* ScC in Pnma, isolated O impurity: r²SCAN heat of solution of oxygen on the carbon sublattice -4.41 eV, E_sol(O_C) at the solubility limit 2.08 eV, ΔV per O-for-C substitution 0.4 Å³
* V2TaC in Cmcm, isolated O impurity: r²SCAN heat of solution of oxygen on the carbon sublattice -2.74 eV, E_sol(O_C) at the solubility limit 1.72 eV, ΔV per O-for-C substitution 0.6 Å³